Calculated properties

ordered Cs$_{0.5}$Rb$_{1.5}$CuAs (Pm, #6) was studied in r²SCAN+rVV10, where its energy spacing of the two uppermost valence bands equals 0.47 eV.
Within r2SCAN, FeCoGa (P-3m1, #164) is found to have a fractional change in magnetic moment per fractional change in volume of 0.82 and a bulk modulus −V(∂P/∂V) of 161 GPa.
Within r2SCAN, CsRb2OsO4 (I-4m2) is found to have a magnitude of the Os spin magnetic moment with spin-orbit coupling of 0.32 μ_B.
Ba$_{4}$As$_{2}$Te (I4$_{1}$/amd, #141) was studied in r²SCAN+rVV10, where its As quadrupolar coupling magnitude equals 29.2 MHz, its position of the highest-frequency peak in the arsenic NQR spectrum equals 16.6 MHz, its zz component of the Te electric-field-gradient tensor in its principal axis system equals 5.22 ×10²¹ V/m² and its η$_{Q}$(Te) equals 0.00.